With DFT-r2SCAN, we obtain for an O atom (bonded to 2 In and 1 Ga; 3.16 Å from the defect) at an O vacancy (charge 0; the missing O was bonded to 2 Ga and 1 Zn; nearest metals Zn at 1.6 Å, Ga at 1.6 Å, Ga at 1.6 Å, Ga at 3.1 Å and Ga at 3.3 Å) in amorphous 1:2:1 indium-gallium-zinc oxide (remark: such values missed their lab check; a learned potential made the glass; the sign means little, as η is near 1) a nuclear quadrupole coupling constant C_Q of ¹⁷O of 4.13 MHz and a η (EFG) of 0.91.
With HSE06 on r2SCAN geometries, we obtain for an O atom (bonded to 4 In; 3.97 Å from the defect) at interstitial H (charge -1; as a hydroxyl; nearest metals In at 2.4 Å, In at 2.5 Å, In at 2.5 Å, In at 2.6 Å and In at 3.1 Å) in amorphous In-Ga-Zn oxide (In:Ga:Zn = 10:1:1) (remark: such values missed their lab check; a learned potential made the glass; it may ionize in a larger cell; metals trap two of the electrons, and in HSE06 such forms are almost never as stable as charge +1; includes a lasting rearrangement of the glass) a nuclear quadrupole coupling constant C_Q of ¹⁷O of 3.99 MHz.
With LAK on r2SCAN geometries, we obtain for an O atom (bonded to 1 In and 3 Zn; 3.04 Å from the defect) at an O vacancy (charge 0; the missing O was bonded to 1 In and 3 Zn; nearest metals In at 1.5 Å, Zn at 1.8 Å, Zn at 1.9 Å, Zn at 2.6 Å and Zn at 3.0 Å) in amorphous 5:1:6 indium-gallium-zinc oxide (remark: such values missed their lab check; a learned potential made the glass) a nuclear quadrupole coupling constant C_Q of ¹⁷O of -3.34 MHz.
With HSE06 on r2SCAN geometries, we obtain for an O atom (bonded to 1 In, 1 Ga and 1 Zn; 3.90 Å from the defect) at an O vacancy holding one H (charge +1; as H on metal; the missing O was bonded to 2 In and 2 Zn; nearest metals Zn at 1.7 Å, In at 2.3 Å, Zn at 2.4 Å, In at 2.8 Å and Zn at 4.3 Å) in amorphous InGaZnO4 of low density (5.24 g/cm³) (remark: such values missed their lab check; a learned potential made the glass; includes a lasting rearrangement of the glass; the sign means little, as η is near 1) a nuclear quadrupole coupling constant C_Q of ¹⁷O of 5.38 MHz.
With HSE06 on r2SCAN geometries, we obtain for an O atom (bonded to 1 In and 3 Zn; 3.20 Å from the defect) at interstitial H (charge -1; as a hydroxyl; nearest metals Zn at 2.3 Å, Zn at 2.3 Å, Ga at 2.5 Å, Ga at 2.8 Å and In at 3.0 Å) in amorphous In-Ga-Zn oxide (In:Ga:Zn = 1:1:2) (remark: such values missed their lab check; a learned potential made the glass; metals trap two of the electrons, and in HSE06 such forms are almost never as stable as charge +1) a nuclear quadrupole coupling constant C_Q of ¹⁷O of -1.64 MHz.
With DFT-r2SCAN, we obtain for an O atom (neighbours Zn at 1.87 Å (which has 3 O), Zn at 2.06 Å (5 O), In at 2.09 Å (5 O), Zn at 2.13 Å (5 O); 2.45 Å from the defect) at an O vacancy (charge +2; the missing O was bonded to 1 In and 3 Zn; nearest metals Zn at 2.0 Å, Zn at 2.3 Å, In at 2.6 Å, Zn at 2.7 Å and Zn at 3.3 Å) in a-InZnO (In:Zn = 1:3) (remark: such values missed their lab check; a learned potential made the glass; the sign means little, as η is near 1) a nuclear quadrupole coupling constant C_Q of ¹⁷O of -2.33 MHz and a η (EFG) of 0.96.
Calculations on an O atom (bonded to 3 In and 1 Ga; 3.99 Å from the defect) at an O vacancy (charge 0; the missing O was bonded to 1 In and 2 Ga; nearest metals Ga at 1.7 Å, Ga at 1.7 Å, In at 2.5 Å, In at 2.9 Å and Ga at 3.2 Å) in a-InGaO (In:Ga = 1:1) with DFT-r2SCAN (remark: such values missed their lab check; a learned potential made the glass) yield a nuclear quadrupole coupling constant C_Q of ¹⁷O of -1.69 MHz and a η (EFG) of 0.62.
With DFT-r2SCAN, we obtain for an O atom (neighbours Zn at 1.90 Å (which has 4 O), Zn at 1.95 Å (4 O), In at 2.20 Å (5 O), In at 2.32 Å (6 O); 2.52 Å from the defect) at an O vacancy holding one H (charge -1; as H on metal; the missing O was bonded to 1 In, 1 Ga and 2 Zn; nearest metals In at 1.4 Å, In at 2.1 Å, In at 2.1 Å, Zn at 3.0 Å and Ga at 3.4 Å) in amorphous 4:2:3 indium-gallium-zinc oxide (remark: such values missed their lab check; a learned potential made the glass; metals trap two of the electrons, and in HSE06 such forms are almost never as stable as charge +1) a nuclear quadrupole coupling constant C_Q of ¹⁷O of -1.79 MHz and a η (EFG) of 0.30.
With LAK on r2SCAN geometries, we obtain for an O atom (neighbours Zn at 1.97 Å (which has 4 O), In at 2.10 Å (5 O), In at 2.29 Å (7 O), In at 2.34 Å (6 O); 2.83 Å from the defect) at interstitial H (charge -1; as H on metal; nearest metals Ga at 1.6 Å, In at 2.2 Å, Ga at 3.0 Å, Zn at 3.0 Å and Ga at 3.3 Å) in amorphous In-Ga-Zn oxide (In:Ga:Zn = 2:3:1) (remark: such values missed their lab check; a learned potential made the glass; usually not the lowest form at this charge; includes a lasting rearrangement of the glass) a nuclear quadrupole coupling constant C_Q of ¹⁷O of 3.61 MHz and a η (EFG) of 0.22.
Calculations on an O atom (bonded to 2 In and 1 Ga; 2.68 Å from the defect) at an O vacancy holding two H (charge 0; as two H on metals; the missing O was bonded to 2 Ga and 1 Zn; nearest metals Ga at 1.9 Å, Zn at 1.9 Å, Ga at 2.2 Å, Ga at 2.8 Å and In at 3.6 Å) in amorphous 2:1:1 indium-gallium-zinc oxide with LAK on r2SCAN geometries (remark: such values missed their lab check; a learned potential made the glass; includes a lasting rearrangement of the glass) yield a nuclear quadrupole coupling constant C_Q of ¹⁷O of 5.34 MHz.
Calculations on an O atom (bonded to 2 In, 1 Ga and 1 Zn; 3.76 Å from the defect) at interstitial H (charge -1; as H on metal; nearest metals In at 1.8 Å, Zn at 1.9 Å, In at 2.3 Å, Ga at 2.5 Å and Zn at 3.4 Å) in amorphous 5:1:3 indium-gallium-zinc oxide with DFT-r2SCAN (remark: such values missed their lab check; a learned potential made the glass; usually not the lowest form at this charge) yield a nuclear quadrupole coupling constant C_Q of ¹⁷O of 1.57 MHz and a η (EFG) of 0.63.
With HSE06 on r2SCAN geometries, we obtain for an O atom (bonded to 1 Ga and 3 Zn; 3.19 Å from the defect) at an O vacancy (charge 0; the missing O was bonded to 1 Ga and 2 Zn; nearest metals Zn at 1.5 Å, Ga at 1.6 Å, Zn at 1.8 Å, Zn at 3.4 Å and In at 3.6 Å) in amorphous 1:1:4 indium-gallium-zinc oxide (remark: such values missed their lab check; a learned potential made the glass) a nuclear quadrupole coupling constant C_Q of ¹⁷O of 2.44 MHz.
Calculations on an O atom (bonded to 2 In and 1 Zn; to 2 In and 2 Zn without the defect; 3.95 Å from the defect) at interstitial H (charge -1; as a hydroxyl; nearest metals In at 2.6 Å, In at 2.7 Å, In at 2.7 Å, Zn at 2.9 Å and Zn at 3.1 Å) in a-InZnO (In:Zn = 1:1) with DFT-r2SCAN (remark: such values missed their lab check; a learned potential made the glass; metals trap two of the electrons, and in HSE06 such forms are almost never as stable as charge +1; includes a lasting rearrangement of the glass) yield a nuclear quadrupole coupling constant C_Q of ¹⁷O of 2.45 MHz and a η (EFG) of 0.25.
Calculations on an O atom (bonded to 1 In and 2 Ga; 2.54 Å from the defect) at an O vacancy holding two H (charge 0; as two H on metals; the missing O was bonded to 2 In, 1 Ga and 1 Zn; nearest metals In at 1.6 Å, Ga at 1.8 Å, Zn at 2.7 Å, In at 3.3 Å and Ga at 3.8 Å) in amorphous 1:3:2 indium-gallium-zinc oxide with DFT-r2SCAN (remark: such values missed their lab check; a learned potential made the glass; the structure isn't a minimum in HSE06; includes a lasting rearrangement of the glass) yield a nuclear quadrupole coupling constant C_Q of ¹⁷O of -3.62 MHz and a η (EFG) of 0.35.
With HSE06 on r2SCAN geometries, we obtain for an O atom (bonded to 1 In and 3 Zn at 1.96 to 2.24 Å) in a-InZnO (In:Zn = 1:5) (non-defective cell, melt-quench realization 1) (remark: such values missed their lab check; a learned potential made the glass) a nuclear quadrupole coupling constant C_Q of ¹⁷O of -1.87 MHz.
With LAK on r2SCAN geometries, we obtain for an O atom (bonded to 3 In and 1 Zn; 2.81 Å from the defect) (the higher in coupling of 2 such) at an O vacancy holding one H (charge +1; as H on metal; the missing O was bonded to 4 In; nearest metals In at 2.2 Å, In at 2.3 Å, In at 2.5 Å, In at 2.7 Å and Zn at 2.9 Å) in amorphous In-Zn oxide (In:Zn = 5:1) (remark: such values missed their lab check; a learned potential made the glass; the sign means little, as η is near 1) a nuclear quadrupole coupling constant C_Q of ¹⁷O of -1.44 MHz.